With HSE06, we obtain for a Fe(Hf) center in HfSiO₄ [I4₁/amd, #141] (charge -1, spin 5/2, about D2d symmetry, nucleus: Si with 4 O at 1.61 to 1.64 Å, 2.99 Å from the atom with the most spin, mean of 2 alike) a net spin on the atom (in its Voronoi cell) of 0.001 electrons and a net s spin on the atom (in its PAW sphere) of -0.001 electrons.